| Formula | System | Functional | Remark | Result |
|---|---|---|---|---|
| zinc blende gallium phosphide | C_Ga center, q = -1, C relaxed off-site, no electron–phonon scattering, defect density 1e20 cm⁻³ | HSE06 (partly with r²SCAN force constants) + T-matrix and Boltzmann transport | the same calculation in r2SCAN missed its lab check on dopants that give free carriers; the defect's scattering is probably a little low; from a small supercell, whose images affect the defect strongly | reduction of the lattice thermal conductivity at 300 K 63 %; added thermal resistivity at 300 K 15 m K/kW |
| gas-phase SiH3(NC4H8) fragmenting into SiH2(NC4H8) and atomic hydrogen | ligand: pyrrolidino | r²SCAN-D4//ωB97X-D3(BJ) | not checked against measurements | bond dissociation energy at 0 K 3.55 eV |
| reaction TaCp(NH)(CO)* → TaCpN(CO)* + H* on N-terminated ε-TaN(10-11) | - | r²SCAN+rVV10//rev-vdW-DF2 | this method puts whole depositions too far uphill | reaction energy (each species adsorbed separately) -0.29 eV |
| SF6 adsorbed on amorphous Al2O3 with 7.2 OH per nm² | coverage 0.90 per nm², intact | RPBE-D3//r²SCAN+rVV10 | not checked against measurements; one small patch, and a learned potential made the glass; the surface is metastable, as it has a lower form; a bond of the surface opens | adsorption energy (negative if bound) -0.31 eV |
| scission of the Si-N bond of Si(OH)2F-NHSiH3 (a Si3N4 model cluster) by HF2⁻ in aqueous solution | 1 M etchant, 3 more waters treated explicitly, associative channel | ωB97M-V/SMD//B3LYP-D4 | this method missed its lab check; ωB97M-V's Si-N barriers are far below those from measured etch rates | gas-phase electronic part of the Gibbs energy barrier at 25 °C -113.8 kJ/mol; continuum solvation part of the Gibbs energy barrier at 25 °C 81.0 kJ/mol; zero-point part of the Gibbs energy barrier at 25 °C 10.6 kJ/mol; thermal enthalpy part of the Gibbs energy barrier at 25 °C -4.2 kJ/mol; entropic (-TΔS) part of the Gibbs energy barrier at 25 °C 62.3 kJ/mol |
| amorphous In-Ga-Zn oxide (In:Ga:Zn = 1:1:2) | In atom (bonded to 6 O at 2.07 to 2.41 Å), defect-free, quenched sample 3 | DFT-r2SCAN | such values missed their lab check, which had only other elements; a learned potential made the glass | quadrupole coupling C_Q of ¹¹⁵In 299 MHz; field-gradient asymmetry η 0.37 |
| the reaction Al(CH3CH(CH2)CH3)(dmap)* → Al(CH3CH(CH2)CH3)* + dmap* on Al-terminated θ-CuAl2(001) | dmap: 1-dimethylamino-2-propoxide | harmonic transition-state theory on rev-vdW-DF2 | this method missed its lab check on barriers; DFT didn't follow the whole path | log10 of the forward rate constant in s⁻¹ (200 °C) 2.4; log10 of the forward rate constant in s⁻¹ (300 °C) 4.2; log10 of the forward rate constant in s⁻¹ (400 °C) 5.5; log10 of the backward rate constant in s⁻¹ (300 °C, per site at unit coverages) 5.9 |
| Sc substituting for Al at the asymmetric 35.4° grain boundary (1 -4 1)/(-11 -4 5) (Σ27) in L12 Al3Sc | lowest arrangement found, 1.88 antisite atoms per nm² | PBEsol + Landauer transport | the same calculation in r2SCAN missed its lab check on pure metals' clean boundaries | specific resistance 1.86 fΩ m²; mean electron reflection probability (incident from the (1 -4 1) grain) 52.1 %; mean electron reflection probability (incident from the (-11 -4 5) grain) 51.1 %; Landauer conductance per area 0.2777 ×10¹⁵ S/m² |
| monoclinic zirconia | (Ge_Zr–O_i) defect complex, +2 charge state, on the oxygen site with 3 zirconium neighbors between 2.05 and 2.16 Å | DFT-r2SCAN | such values missed their lab check | initial-state O 1s binding-energy shift from the perfect crystal (one atom 3.0 Å from the defect's centre, the lower in value of 2 sorts there) 0.22 eV; initial-state O 1s binding-energy shift from the perfect crystal (one atom 3.0 Å from the defect's centre, the higher in value of 2 sorts there) 3.22 eV; initial-state O 1s binding-energy shift from the perfect crystal (one atom 3.1 Å from the defect's centre) 0.39 eV; initial-state O 1s binding-energy shift from the perfect crystal (one atom 3.2 Å from the defect's centre) 0.17 eV; initial-state O 1s binding-energy shift from the perfect crystal (one atom 3.7 Å from the defect's centre) 0.98 eV |
| InGaZnO4 (amorphous) | O atom (bonded to 2 In, 1 Ga and 1 Zn; 3.66 Å from the defect) at interstitial H (charge -1; as H on metal; nearest metals Zn at 1.6 Å, In at 1.9 Å, Zn at 2.6 Å, Ga at 3.0 Å and In at 3.3 Å) | HSE06 on r²SCAN geometries | such values missed their lab check; a learned potential made the glass; usually not the lowest form at this charge; the sign means little, as η is near 1 | quadrupole coupling C_Q of ¹⁷O 2.52 MHz |
| aqueous cleavage of the B-O bond of B(OH)2-OPO(OH)2 (a cluster model of borophosphosilicate glass) by water (helped by H3PO4) | 1 M etchant, 3 more waters treated explicitly, associative channel | ωB97M-V/SMD//B3LYP-D4 | this method missed its lab check | Gibbs energy of the reactant complex relative to the separated reactants (25 °C) 0.1 kJ/mol; Gibbs energy of the first transition state relative to the separated reactants (B-O forms, 25 °C) 20.3 kJ/mol; Gibbs energy of the first intermediate relative to the separated reactants (adduct, 25 °C) -9.8 kJ/mol; Gibbs energy of the second intermediate relative to the separated reactants (adduct, 25 °C) 2.1 kJ/mol; Gibbs energy of the third transition state relative to the separated reactants (B-O breaks, 25 °C) 21.8 kJ/mol; Gibbs energy of the product complex relative to the separated reactants (25 °C) -21.1 kJ/mol |
| W solute at the (11-23)[1-100] STGB in hcp Ru | substituted for Ru, areal solute concentration 3.63 atoms/nm² | LAK + Landauer transport | the same calculation in r2SCAN missed its lab check on pure metals' clean boundaries; may not be converged | specific resistance added to the clean boundary's 0.026 fΩ m²; specific resistance 0.682 fΩ m²; mean electron reflection probability 54.4 %; Landauer conductance per area 0.7967 ×10¹⁵ S/m² |